First-principles data

[HSE06] N vacancy near the interface of Si3N4 deposited on the polar faces of Al0.25Ga0.75N, 2.3 Å inside the a-Si3N4 layer, measured from interface 2 with the N-face (000-1) of Al0.25Ga0.75N, site bonded to 3 Si atoms (remark: one site in one model; one charge is only metastable; the glass itself may hold the carrier; the defect moves or rebonds away from this site; not converged with the cell's size; this method missed its lab check; includes rebonding): vertical level above valence band of Al0.25Ga0.75N (charge -3 to -2) = 2.86 eV, relaxation energy after the vertical transition (charge -3 to -2) = 1.20 eV, mass-weighted displacement ΔQ between the charge states (-2/-3) = 2.8 amu^½ Å